First-principles data

## ZrNb4Mn5 (P4/mmm)
DFT (PBEsol) results
lowest optical phonon at the zone centre (negative if imaginary): 54.67 cm⁻¹

## Ba6PN2 (C2/m)
SevenNet-l3i5 (machine-learned potential) results
lowest optical phonon at the zone centre (negative if imaginary): 28.51 cm⁻¹

## Co3PdSiGe3 (Cm)
DFT (PBEsol) results
lowest optical phonon at the zone centre (negative if imaginary): 82.31 cm⁻¹

## MoW2Ta (P4mm)
DFT (PBEsol) results
lowest optical phonon at the zone centre (negative if imaginary): 120.7 cm⁻¹

## In4PdY5 (P4/mmm)
PET-OMAD-S (machine-learned potential) results
lowest optical phonon at the zone centre (negative if imaginary): 38.23 cm⁻¹

## V2BaF12 (P1)
PET-MAD-S 1.6+D3(BJ) (machine-learned potential) results
lowest optical phonon at the zone centre (negative if imaginary): 45.67 cm⁻¹

## NiMnSrGe2 (I-4m2)
DFT (PBEsol) results
lowest optical phonon at the zone centre (negative if imaginary): 86.56 cm⁻¹

## Ni7Fe3 (C2/m)
EAM (force field) results
lowest optical phonon at the zone centre (negative if imaginary): 149.2 cm⁻¹

## GaNiRuMg (F-43m)
DFT (PBEsol) results
lowest optical phonon at the zone centre (negative if imaginary): 186.4 cm⁻¹

## RuSrSi2 (P21/m)
PET-OMAD-S (machine-learned potential) results
lowest optical phonon at the zone centre (negative if imaginary): 98.63 cm⁻¹

## Au6AgIn3 (P21/m)
DFT (PBEsol) results
lowest optical phonon at the zone centre (negative if imaginary): 17.17 cm⁻¹

## Ga2VZr6 (P-62m)
MACE-MPA-0 (machine-learned potential) results
lowest optical phonon at the zone centre (negative if imaginary): 69.53 cm⁻¹

## W3Si4 (I4/mmm)
PET-MAD-S 1.6 (machine-learned potential) results
lowest optical phonon at the zone centre (negative if imaginary): 122.5 cm⁻¹

## Zn4RuSc2 (P4/nmm)
DFT (PBEsol) results
lowest optical phonon at the zone centre (negative if imaginary): 84.34 cm⁻¹

## Sc2NO (C2/c)
SevenNet-l3i5 (machine-learned potential) results
lowest optical phonon at the zone centre (negative if imaginary): 169.5 cm⁻¹

## NaAlI4 (sodium tetraiodoaluminate) (I-4)
DFT (PBEsol) results
lowest optical phonon at the zone centre (negative if imaginary): 18.19 cm⁻¹